{"compound": "Na2MgSnTe4", "space_group": "P2/m", "method": "PET-OMAD-S (machine-learned potential)", "bulk modulus B0 [GPa]": 31}
{"compound": "cubic Ba2SnSbO6", "space_group": "Fm-3m, #225", "method": "MACE-MPA-0 (machine-learned potential)", "bulk modulus B0 [GPa]": 117}
{"compound": "rhombohedral YAl2CNO", "space_group": "R-3m, #166", "method": "MACE-MPA-0 (machine-learned potential)", "bulk modulus B0 [GPa]": 149}
{"compound": "Cu2AgZn", "space_group": "P4mm", "method": "PET-MAD-S 1.6 (machine-learned potential)", "bulk modulus B0 [GPa]": 109}
{"compound": "orthorhombic Sr2Ru4GaGeAs2", "space_group": "Amm2, #38", "method": "GGA-PBEsol", "remark": "doubtful: it relaxed to a cell whose proportions differ from the given one's by over 8%", "bulk modulus B0 [GPa]": 93}
{"compound": "rhombohedral Ge7Si3", "space_group": "R3m, #160", "method": "Tersoff (force field)", "bulk modulus B0 [GPa]": 82}
{"compound": "tetragonal BaRuP", "space_group": "P4/nmm, #129", "method": "MACE-MPA-0 (machine-learned potential)", "bulk modulus B0 [GPa]": 35}
{"compound": "hexagonal Nb4AlC2As", "space_group": "P-6m2, #187", "method": "MACE-MPA-0 (machine-learned potential)", "bulk modulus B0 [GPa]": 171}
{"compound": "tetragonal KIn2ClBr2", "space_group": "I4/mmm, #139", "method": "HSE", "bulk modulus B0 [GPa]": 16}
{"compound": "monoclinic NiPtCu8", "space_group": "P2/m, #10", "method": "GGA-PBEsol", "bulk modulus B0 [GPa]": 187}
{"compound": "monoclinic Ag4TiTe3S", "space_group": "Cm, #8", "method": "PET-OMat-S (machine-learned potential)", "bulk modulus B0 [GPa]": 35}
{"compound": "WMo2Mn", "space_group": "F-43m", "method": "vdW-DF3-opt2", "bulk modulus B0 [GPa]": 281}
{"compound": "tetragonal Hf2ZnCd", "space_group": "P4/mmm, #123", "method": "PET-MAD-S 1.6 (machine-learned potential)", "remark": "doubtful: it relaxed to a cell whose proportions differ from the given one's by over 8%", "bulk modulus B0 [GPa]": 102}
{"compound": "monoclinic InAlTe2", "space_group": "Cc, #9", "method": "GGA-PBEsol", "bulk modulus B0 [GPa]": 23}
{"compound": "TaPt", "space_group": "Pmma", "method": "PET-OMAD-S (machine-learned potential)", "bulk modulus B0 [GPa]": 253}
{"compound": "rhombohedral Ga3AlBSb5", "space_group": "R3m, #160", "method": "PET-MAD-S 1.6 (machine-learned potential)", "bulk modulus B0 [GPa]": 56}
{"compound": "AgLi2PS4", "space_group": "I-42m", "method": "GGA-PBEsol", "bulk modulus B0 [GPa]": 43}
{"compound": "orthorhombic SiGe3S4Se4", "space_group": "Imm2, #44", "method": "HSE06+D3(BJ)", "bulk modulus B0 [GPa]": 21}
{"compound": "hexagonal TiCuAg", "space_group": "P63/mmc, #194", "method": "HSE", "bulk modulus B0 [GPa]": 124}
{"compound": "monoclinic Li5TlO4", "space_group": "P2/m, #10", "method": "SevenNet-l3i5 (machine-learned potential)", "bulk modulus B0 [GPa]": 73}
{"compound": "trigonal lithium hexafluorosilicate (Li2SiF6)", "space_group": "P-31m, #162", "method": "GGA-PBEsol", "bulk modulus B0 [GPa]": 65}
{"compound": "CoNi2Al", "space_group": "R-3m", "method": "GGA-PBEsol", "bulk modulus B0 [GPa]": 188}
{"compound": "trigonal InAl5As3P3", "space_group": "P3m1, #156", "method": "PET-OMAD-S (machine-learned potential)", "bulk modulus B0 [GPa]": 72}
{"compound": "trigonal Ge2SnS3Se3", "space_group": "P3m1, #156", "method": "rVV10", "bulk modulus B0 [GPa]": 37}
{"compound": "monoclinic Lu2AgP2O", "space_group": "C2/m, #12", "method": "MACE-MPA-0 (machine-learned potential)", "bulk modulus B0 [GPa]": 99}
{"compound": "orthorhombic ZrTiNb2N4", "space_group": "Pmm2, #25", "method": "MACE-MPA-0 (machine-learned potential)", "bulk modulus B0 [GPa]": 287}
{"compound": "monoclinic Cu2HgGeS3Te", "space_group": "Cm, #8", "method": "GGA-PBEsol", "bulk modulus B0 [GPa]": 70}
{"compound": "tetragonal YRu2In2C", "space_group": "P4/mmm, #123", "method": "SevenNet-0 (machine-learned potential)", "bulk modulus B0 [GPa]": 115}
{"compound": "tetragonal In2GaBi3", "space_group": "I-4m2, #119", "method": "PET-OMat-S (machine-learned potential)", "bulk modulus B0 [GPa]": 32}
{"compound": "tetragonal Y4Fe4BC3", "space_group": "I4mm, #107", "method": "GGA-PBEsol", "bulk modulus B0 [GPa]": 98}
{"compound": "Ca3ZnO4", "space_group": "Cmmm", "method": "GGA-PBEsol", "bulk modulus B0 [GPa]": 124}
{"compound": "tetragonal TaTiNb4Si4", "space_group": "P4/m, #83", "method": "GGA-PBEsol", "bulk modulus B0 [GPa]": 202}